Computed values

compound & space group & system & method & result \\
\hline
monoclinic AuAg₄CuSn₄ & Pm & +2% biaxial strain in the (001) plane & PBEsol & longest distance from Au to its first shell of neighbours 3.201 Å; strain normal to the (001) plane -2.638 % \\
monoclinic Y₄AuAsSe₂ & P2/m & -0.8% uniaxial strain along [010] & r2SCAN & longest distance from Au to its first shell of neighbours 2.895 Å; mean transverse strain 0.246 % \\